{"formula": "bare monoclinic HfO2(-111)", "case": "reaction GaMe3 → GaMe2* + Me* (dissociative adsorption), 1.31 nm² cell", "xc": "r2SCAN+rVV10", "remark": "not checked against measurements", "adsorption energy before reaction (negative if bound) [eV]": -1.63, "reaction energy (from the separated reactants to the product) [eV]": -1.28}